Crystal, Space group, Theory, Result
NiCu5Zn2, P4/mmm, r²SCAN, states at the Fermi level per eV per atom of its element (Ni 3d) 0.80; states at the Fermi level per eV per atom of its element (Cu 3d) 0.096; states at the Fermi level per eV per atom of its element (Zn 3d) 0.011
hafnium titanium copper silicide (Hf2TiCu4Si4), Immm, r²SCAN, states at the Fermi level per eV per atom of its element (Hf 5d) 0.88; states at the Fermi level per eV per atom of its element (Ti 3d) 1.64; states at the Fermi level per eV per atom of its element (Cu 3d) 0.090; states at the Fermi level per eV per atom of its element (Si 3p) 0.12
Mg5ZrPd6, Immm, r²SCAN, states at the Fermi level per eV per atom of its element (Zr 4d) 1.06; states at the Fermi level per eV per atom of its element (Pd 4d) 0.19
lithium barium aluminum silicide (LiBa2AlSi2), Ibam, r²SCAN, states at the Fermi level per eV per atom of its element (Ba 5d) 0.081; states at the Fermi level per eV per atom of its element (Al 3p) 0.008; states at the Fermi level per eV per atom of its element (Si 3p) 0.13
lithium erbium germanide (LiErGe), P-62m, r²SCAN, states at the Fermi level per eV per atom of its element (Er 5d) 0.064; states at the Fermi level per eV per atom of its element (Ge 4s) 0.001; states at the Fermi level per eV per atom of its element (Ge 4p) 0.058
YbMnSb2, P4/nmm, r²SCAN, states at the Fermi level per eV per atom of its element (Yb 5d) 0.052; states at the Fermi level per eV per atom of its element (Yb 4f) 1.48; states at the Fermi level per eV per atom of its element (Mn 3d) 0.049; states at the Fermi level per eV per atom of its element (Sb 5s) 0.005; states at the Fermi level per eV per atom of its element (Sb 5p) 0.047
Mn-Ag-Au compound Mn2AgAu9, P4/mmm, r²SCAN, states at the Fermi level per eV per atom of its element (Mn 3d) 0.28; states at the Fermi level per eV per atom of its element (Ag 4d) 0.029; states at the Fermi level per eV per atom of its element (Au 5d) 0.11
La-Pd-Pt-Au compound La2PdPtAu, P21/m, r²SCAN, states at the Fermi level per eV per atom of its element (La 5d) 0.89; states at the Fermi level per eV per atom of its element (La 4f) 0.087; states at the Fermi level per eV per atom of its element (Pd 4d) 0.19; states at the Fermi level per eV per atom of its element (Pt 5d) 0.17; states at the Fermi level per eV per atom of its element (Au 5d) 0.063
gold bismuth telluride (Au2BiTe), R-3m, r²SCAN+rVV10, states at the Fermi level per eV per atom of its element (Au 5d) 0.14; states at the Fermi level per eV per atom of its element (Bi 6s) 0.031; states at the Fermi level per eV per atom of its element (Bi 6p) 0.61; states at the Fermi level per eV per atom of its element (Te 5s) 0.021; states at the Fermi level per eV per atom of its element (Te 5p) 0.73
Y2ScTe3, Immm, r²SCAN+rVV10, states at the Fermi level per eV per atom of its element (Y 4d) 0.91; states at the Fermi level per eV per atom of its element (Sc 3d) 1.22; states at the Fermi level per eV per atom of its element (Te 5s) 0.009; states at the Fermi level per eV per atom of its element (Te 5p) 0.074
La2Rh4Sb3As, P-4m2, r²SCAN, states at the Fermi level per eV per atom of its element (La 5d) 0.62; states at the Fermi level per eV per atom of its element (La 4f) 0.098; states at the Fermi level per eV per atom of its element (Rh 4d) 0.54; states at the Fermi level per eV per atom of its element (Sb 5s) 0.032; states at the Fermi level per eV per atom of its element (Sb 5p) 0.34; states at the Fermi level per eV per atom of its element (As 4s) 0.071
Mg-Pd-Ga compound Mg4PdGa, C2/c, r²SCAN, states at the Fermi level per eV per atom of its element (Pd 4d) 0.099; states at the Fermi level per eV per atom of its element (Ga 4s) 0.054; states at the Fermi level per eV per atom of its element (Ga 4p) 0.66
barium silicide (Ba3Si4), Immm, r²SCAN, states at the Fermi level per eV per atom of its element (Ba 5d) 0.73; states at the Fermi level per eV per atom of its element (Si 3p) 0.27
SmCu2Ge2, I4/mmm, r²SCAN, states at the Fermi level per eV per atom of its element (Sm 5d) 0.39; states at the Fermi level per eV per atom of its element (Cu 3d) 0.088; states at the Fermi level per eV per atom of its element (Ge 4s) 0.019; states at the Fermi level per eV per atom of its element (Ge 4p) 0.24
La-Sc-Zn compound LaSc2Zn9, R-3m, r²SCAN, states at the Fermi level per eV per atom of its element (La 5d) 1.05; states at the Fermi level per eV per atom of its element (La 4f) 0.11; states at the Fermi level per eV per atom of its element (Sc 3d) 1.73; states at the Fermi level per eV per atom of its element (Zn 3d) 0.013
palladium copper germanide (Pd2Cu6Ge), C2/m, r²SCAN, states at the Fermi level per eV per atom of its element (Pd 4d) 0.28; states at the Fermi level per eV per atom of its element (Cu 3d) 0.094; states at the Fermi level per eV per atom of its element (Ge 4s) 0.070; states at the Fermi level per eV per atom of its element (Ge 4p) 0.53